Computed values

GdVO4 (gadolinium vanadium oxide) in #125, 600 K by DFT-r2SCAN → median mean free path of heat carriers 9.3 nm, median group velocity of heat-carrying phonons 2.9 km s⁻¹, τ_median of heat-conducting phonons 2.8 ps
Ca3HfZr2N6 (calcium hafnium zirconium nitride) in #12, 300 K by DFT-r2SCAN → median mean free path of heat carriers 15 nm, median group velocity of heat-carrying phonons 3.7 km s⁻¹, τ_median of heat-conducting phonons 4.7 ps
Co3O4 in Fd-3m, at 600 K by r2SCAN+U → median mean free path of heat carriers 72 nm, median group velocity of heat-carrying phonons 4.0 km s⁻¹, τ_median of heat-conducting phonons 18 ps
Zn4Te3Se in #215, 600 K by r2SCAN+rVV10 → median mean free path of heat carriers 95 nm, median group velocity of heat-carrying phonons 2.1 km s⁻¹, τ_median of heat-conducting phonons 47 ps
Zn2MnSbO6 in #1, 300 K by r2SCAN+U → median mean free path of heat carriers 47 nm, median group velocity of heat-carrying phonons 3.3 km s⁻¹, τ_median of heat-conducting phonons 13 ps
AuGaCr4S8 (gold gallium chromium sulfide) in #216, 300 K by DFT-r2SCAN → median mean free path of heat carriers 22 nm, median group velocity of heat-carrying phonons 2.5 km s⁻¹, τ_median of heat-conducting phonons 10 ps
Ca3Al2As4 (calcium aluminum arsenide) in #58, 600 K by DFT-r2SCAN → median mean free path of heat carriers 11 nm, median group velocity of heat-carrying phonons 2.5 km s⁻¹, τ_median of heat-conducting phonons 4.5 ps
Mg3BiSb (magnesium bismuth antimonide) in #11, 300 K by r2SCAN+rVV10 → median mean free path of heat carriers 67 nm, median group velocity of heat-carrying phonons 1.7 km s⁻¹, τ_median of heat-conducting phonons 35 ps
Sr5Ga2N4 in Cmce, at 300 K by DFT-r2SCAN → median mean free path of heat carriers 36 nm, median group velocity of heat-carrying phonons 2.4 km s⁻¹, τ_median of heat-conducting phonons 13 ps
NiMnSc2O6 in P21/c, at 600 K by r2SCAN+U → median mean free path of heat carriers 8.4 nm, median group velocity of heat-carrying phonons 3.9 km s⁻¹, τ_median of heat-conducting phonons 2.0 ps
MgZn3Se4 (magnesium zinc selenide) in #121, 300 K by DFT-r2SCAN → median mean free path of heat carriers 160 nm, median group velocity of heat-carrying phonons 2.2 km s⁻¹, τ_median of heat-conducting phonons 59 ps
Ba2RhNbO6 (barium rhodium niobium oxide) in #194, 600 K by DFT-r2SCAN → median mean free path of heat carriers 16 nm, median group velocity of heat-carrying phonons 2.8 km s⁻¹, τ_median of heat-conducting phonons 5.8 ps
clinopyroxene MgGeO3, 300 K by DFT-r2SCAN → median mean free path of heat carriers 75 nm, median group velocity of heat-carrying phonons 3.9 km s⁻¹, τ_median of heat-conducting phonons 16 ps
RbTmO2 (rubidium thulium oxide) in #166, 600 K by DFT-r2SCAN → median mean free path of heat carriers 8.8 nm, median group velocity of heat-carrying phonons 2.5 km s⁻¹, τ_median of heat-conducting phonons 3.7 ps
RbBe2PH2 in Cmcm, at 600 K by DFT-r2SCAN → median mean free path of heat carriers 5.6 nm, median group velocity of heat-carrying phonons 3.6 km s⁻¹, τ_median of heat-conducting phonons 1.2 ps
Al11O15N in #1, 300 K by DFT-r2SCAN → median mean free path of heat carriers 140 nm, median group velocity of heat-carrying phonons 6.3 km s⁻¹, τ_median of heat-conducting phonons 17 ps
Ba2Cu(PO4)2 in #12, 300 K by DFT-r2SCAN → median mean free path of heat carriers 21 nm, median group velocity of heat-carrying phonons 2.4 km s⁻¹, τ_median of heat-conducting phonons 7.8 ps
Rb4ZnSb2 (rubidium zinc antimonide) in #166, 300 K by r2SCAN+rVV10 → median mean free path of heat carriers 13 nm, median group velocity of heat-carrying phonons 1.3 km s⁻¹, τ_median of heat-conducting phonons 8.8 ps
BaCa2(CO3)2F2 in Cmcm, at 600 K by DFT-r2SCAN → median mean free path of heat carriers 4.6 nm, median group velocity of heat-carrying phonons 2.7 km s⁻¹, τ_median of heat-conducting phonons 1.8 ps
RbLuSe2 (rubidium lutetium selenide) in #166, 300 K by r2SCAN+rVV10 → median mean free path of heat carriers 20 nm, median group velocity of heat-carrying phonons 1.7 km s⁻¹, τ_median of heat-conducting phonons 11 ps
BaY2Se4 (barium yttrium selenide) in #62, 300 K by r2SCAN+rVV10 → median mean free path of heat carriers 24 nm, median group velocity of heat-carrying phonons 2.0 km s⁻¹, τ_median of heat-conducting phonons 11 ps
Sr2YFe3O8 in P4/mmm, at 300 K by r2SCAN+U → median mean free path of heat carriers 16 nm, median group velocity of heat-carrying phonons 3.3 km s⁻¹, τ_median of heat-conducting phonons 4.6 ps
Ba4Fe2S4I5 in #87, 600 K by r2SCAN+rVV10 → median mean free path of heat carriers 3.9 nm, median group velocity of heat-carrying phonons 1.7 km s⁻¹, τ_median of heat-conducting phonons 3.0 ps
Sc2Te3 (scandium telluride) in #70, 600 K by r2SCAN+rVV10 → median mean free path of heat carriers 34 nm, median group velocity of heat-carrying phonons 1.9 km s⁻¹, τ_median of heat-conducting phonons 16 ps